Computed values

Calculations on the NH3-assisted oxidation by H2O2 in water of the Ge-Si bond in a GeH(OH)2-SiH3 cluster representing SiGe (+3 explicit H2O, [preassociated etchant] = 1 M, stepwise oxidation) with ωB97M-V/SMD//B3LYP-D4 (remark: this method missed its lab check; ωB97M-V's barriers for Ge and SiGe are far above those from measured etch rates) yield a Gibbs energy barrier at 25 °C (largest rise from the reactants or any minimum reached first) of 53.3 kJ/mol and a log10 of the Eyring rate per bond in s⁻¹ (25 °C, 1 mol/L of preassociated etchant) of 3.5. With r2SCAN, we obtain for Pt_C in ditungsten carbide in P-31m (most stable of the symmetry-inequivalent sites) (remark: not checked against measurements) a solution energy (against bulk Pt and diamond) of 4.63 eV.